First-principles data

- fairfieldite (Ca₂Mn(PO₄)₂·2H₂O): r²SCAN+U+rVV10 largest atomic moment 4.26 μB, magnetisation 0.00 T, lead of parallel spins over the best other order -1 meV per magnetic atom
- Sr5Mo2N7 (P-1): r²SCAN bulk modulus 71 GPa
- Hf4Co2In3Ga2 (P2/m), (100) surface: r²SCAN adsorption energy of whole N2 in r2SCAN -0.49 eV
- spinel ZnSc₂O₄ (100): band alignment in G0W0 (on r²SCAN's bands) ionisation energy by G0W0 7.21 eV, electron affinity by G0W0 at the most stable face 1.60 eV
- Ge3TcS8F48 (C2/m): r²SCAN+rVV10 (remark: the magnetic order is undecided) largest atomic moment 1.71 μB, magnetisation 0.04 T, lead of parallel spins over the best other order 0.0 meV per magnetic atom
- Nb2BeSi (Amm2): r²SCAN net moment 0.00 μB/atom
- InSb₃Se₆ (R3m): r²SCAN+rVV10 density 5.92 g/cm³, energy above competing phases 17 meV/atom, cohesive energy 3.10 eV/atom
- MgHgSeS (P3m1): r²SCAN+rVV10 shear modulus 15 GPa, Young's modulus 42 GPa
- ScAu2Al (Fm-3m), compare: mixture: LDA volume in LDA 16.76 Å³ per atom, formation energy in LDA -0.773 eV per atom
- Ta2Cu (I4/mcm), (312) surface: r²SCAN work function 4.28 eV
- KGa₃Ge (110) (I4mm): r²SCAN+rVV10 work function 3.51 eV
- ThCr2Si2-type SrCo₂P₂ (001) (I4/mmm): r²SCAN (remark: on (001), N next to Sr, H to P) energy of NH3's fragments side by side in r2SCAN 0.16 eV